First-principles data

## SnGaCa [P63/mmc, no. 194]
r2SCAN meta-GGA results
incompressibility: 47 GPa

## NbNa2RbO4 [I-42m, no. 121]
a model fitted to full electron-phonon transport (PBEsol, on bands fitted to HSE06's) results
maximum n-type power factor (direction-averaged, from a model fitted to full matrix elements): 1.8 μW/(cm K²)

## chalcopyrite AlAgTe2, temperature: 300, mass of: Ag, mass: 6.9
Boltzmann equation in r²SCAN+rVV10, with Ag's mass set to 6.9 results
r2SCAN Boltzmann-transport lattice thermal conductivity κ_lat at 300 K, averaged over x, y and z, with the mass of one element artificially changed: 3.66 W/m-K
phonon thermal conductivity κph in the highest-κ direction at 300 K, from the Boltzmann equation with r2SCAN and a modified mass for one element: 3.81 W/m-K
lowest directional κL at 300 K (r2SCAN, phonon BTE, mass of one element altered): 3.36 W/m-K
lattice thermal conductivity anisotropy κ_max/κ_min at 300 K with one element's mass changed (BTE, r2SCAN): 1.13
mean phonon thermal conductivity of the isotopically pure crystal at 300 K from the Boltzmann transport equation in r2SCAN, with the mass of one element altered: 3.73 W/m-K
average frequency-normalised phonon broadening at 300 K from Boltzmann transport in r2SCAN with a modified mass for one element: 3.56 %

## Pd2Zr (001) surface [Immm, no. 71]
r²SCAN+rVV10 results
surface energy per unit area: 2.03 J/m^2

## Fe2MoB4 [Immm, no. 71]
r2SCAN meta-GGA results
formation energy: -0.32 eV/atom

## In4NiMg [I4/mcm, no. 140]
r²SCAN+rVV10, for the best-conducting or the mean polarisation results
lowest plasmon energy for the most conductive or the average polarisation: 12.11 eV

## Pr2TeS (01-18) surface [R3m, no. 160]
r²SCAN+rVV10 results
surface energy per unit area: 1.08 J/m^2

## NiLiAsO4 [Imma, no. 74]
r²SCAN+U results
D_calc: 5.03 g/cm^3
signed distance to the hull of all other phases (positive above): 2 meV atom⁻¹

## Li4NiAs2O8 [P21/c, no. 14]
r²SCAN+U results
MFP above which phonons contribute half of κL at 300 K from the Boltzmann transport equation with r²SCAN+U: 25.6 nm
four-phonon scattering fraction for heat-carrying modes at 300 K from the Boltzmann transport equation with r2SCAN+U: 7.0 %

## Cd5OS4 [I-4m2]
strained cells' levels (r²SCAN, without spin-orbit coupling) results
electron deformation potential: 3.4 eV

## LiSb2Te4 [R-3m, no. 166]
r²SCAN, from the Fermi surface results
mean plasma energy ħω_p: 3.25 eV

## Sn4Pd6Sr [P-6m2, no. 187]
GGA-PBEsol results
V/N: 19.2 A^3/atom

## La4Se7S [P1]
r2SCAN meta-GGA results
incompressibility: 66 GPa

## Cu4Pd15Fe [P4/mmm, no. 123]
r2SCAN meta-GGA results
largest atom-resolved magnetic moment: 3.57 μ_B
saturation magnetic polarisation Js: 0.00 T
magnitude of the spin polarization at the Fermi level: 0.00 %
energy of the lowest non-ferromagnetic order relative to the ferromagnetic state: -6 meV per magnetic atom

## Y2GeTe4 [C2/m, no. 12]
r²SCAN+rVV10, harmonic results
r2SCAN frequency of the lowest optical mode at Γ (negative values denote imaginary frequencies): 41 1/cm
highest optical phonon frequency at the Gamma point calculated with r2SCAN without LO/TO splitting: 186 1/cm
lowest r2SCAN phonon frequency at zone-boundary points q = G/2 (negative if imaginary): 16 1/cm
frequency of the most unstable phonon mode from r2SCAN (negative, or 0 if all modes are stable): 0 1/cm
highest phonon frequency calculated with r2SCAN: 199 1/cm
mean phonon wavenumber at the r²SCAN level: 103 1/cm

## InBi3Te4 (0001) surface [R-3m, no. 166]
r²SCAN+rVV10 results
electron work function: 4.80 eV

## AlZn2AgTe4 [I-42m, no. 121]
HSE06 hybrid DFT results
calculated lowest direct bandgap: 2.08 eV

## ZnCa3O4 [P4/mmm, no. 123]
r²SCAN+rVV10 results
V/N: 12.7 A^3/atom

## In2SbP [I-42d, no. 122]
AMSET without the carriers' screening of phonons (r²SCAN's bands fitted to HSE06's, with spin-orbit coupling) results
thermoelectric power from AMSET for 10¹⁹ electrons/cm³ at 900 K: -112 μV/K
Fröhlich scattering rate for electrons in the pristine material at 900 K: 21.2 per ps

## Al4SmSr [F-43m, no. 216]
anisotropic Eliashberg theory in r²SCAN results
Tc (anisotropic Eliashberg, r2SCAN): 0.2 K

## Al2Y [Fd-3m, no. 227]
r²SCAN, Reuss's bound at 300 K results
r2SCAN Reuss-averaged bulk modulus at 300 K: 81.8 GPa
experimental value: bulk modulus 80 GPa

## In4PS8 [F-43m, no. 216]
G0W0@r²SCAN results
reduction in band dispersion at EF by G₀W₀ corrections to r²SCAN: -19 %
occupied band width W_occ (G0W0 starting from r²SCAN): 7.03 eV
Z(EF) from r2SCAN-based G0W0: 0.66

## CdBa2S3 [Pnma, no. 62]
r²SCAN+rVV10 results
incompressibility: 47 GPa

## CuZn3InS5 [P1]
Boltzmann equation in r²SCAN results
wave-like tunneling fraction of the lattice thermal conductivity at 300 K calculated with r2SCAN: 1.75 %
lattice thermal conductivity anisotropy ratio κ_max/κ_min at 300 K (BTE, r2SCAN): 1.16
minimum principal component of κph(300 K) from the BTE at the r²SCAN level: 11.16 W/m-K
mean phonon Γ/ω (r2SCAN, 300 K): 1.9 %
isotropic average of the lattice thermal conductivity tensor at 300 K (Boltzmann transport, r2SCAN meta-GGA): 11.93 W/m-K

## Mg2Li7 [P-31m, no. 162]
r2SCAN meta-GGA results
calculated band gap Eg: 0.00 eV

## Cd2MgSe3 [Imm2, no. 44]
r²SCAN+rVV10 results
V/N: 27.5 A^3/atom

## NbN [Fm-3m]
r2SCAN meta-GGA results
photon-energy span of the hyperbolic band: 0.00 eV
chroma: 2
L*: 96
a*: -1
color coordinate b*: 2
minimum plasma energy over polarizations: 10.01 eV

## YKGeS4 [P21, no. 4]
r2SCAN meta-GGA results
net spin moment: 0.00 Bohr magnetons per atom

## Cu7LaO12 [Im-3, no. 204]
r²SCAN+U results
shear modulus μ: 96 GPa
E-modulus: 249 GPa

## Y3Sc2Al3O12 [Ia-3d]
r2SCAN meta-GGA results
calculated lowest direct bandgap: 4.96 eV
experimental value: band gap 6.0 eV (garnet, 298 K)

## Cr2SiO4 [Fddd, no. 70], temperature: 600
Boltzmann equation in the hybrid HSE06 results
remark: without scattering by spins
orientationally averaged κph at T = 600 K from the BTE with HSE06 force constants: 6.79 W/m-K
smallest eigenvalue of κ_lat (HSE06, phonon BTE, T = 600 K): 3.06 W/m-K
κph anisotropy ratio (max/min, 600 K, HSE06-BTE): 3.44

## In6Tl2PdHo2 [P4/mmm, no. 123]
r2SCAN meta-GGA results
remark: 4f moments left out
net spin moment: 0.00 Bohr magnetons per atom